Calculated properties

At the r²SCAN+rVV10 level, Mg/O co-substituted wurtzite AlN (2.08% of cation sites Mg, 2.08% of anion sites O) (cell and ions relaxed to zero stress, single Al47MgN47O SQS cell) shows a volume per cation site of 20.80 Å3, an axial ratio c/a of 1.601 and a mean dimensionless internal parameter, u of 0.3820.

According to DFT-HSE06, a pair of N-on-S defects facing each other across a suspended 2H-MoS2 monolayer (remark: such sites, shapes and spins missed their lab check) has a total magnetic moment (spin only) in charge state 0 of 0.0 μ_B, a total magnetic moment (spin only) in charge state -1 of 1 μ_B and a total magnetic moment (spin only) in charge state -2 of 0.0 μ_B.

At the RPBE//rev-vdW-DF2 level, MoCp(CO)2(NO) adsorbed on Mo(321) (remark: the same calculation in rev-vdW-DF2 missed its lab check) shows a binding energy to the surface (negative if bound) of -3.28 eV and an energy of formation from Mo(s), CH4(g), H2O(g), NH3(g) and H2(g) of 9.22 eV.

At the LDA on r²SCAN+rVV10 geometries level, an unsupported 6-cation-layer (100) slab cleaved from ferroelectric o-ZrO2 (Pca21) (bulk P along [001], H2O surface density of 2 per 26 Å² on each of the two faces) (remark: the same calculation in r2SCAN+rVV10 missed its lab check) shows a surface energy (mean of both faces, relative to the crystal and free H2O at 0 K) of -0.48 J/m2 and an energy of adsorption on the initially bare film, per H2O (negative when energetically favoured) of -1.780 eV.